Computed values

H-decorated Σ3(112)/[1-10] STGB in fcc-Cu, GB solute coverage = 1.6 atoms nm⁻² / RPBE (remark: the same calculation in r2SCAN missed its lab check) / energy change on moving the solute from its most stable bulk Cu site to the most stable segregation site (negative if bound): -0.05 eV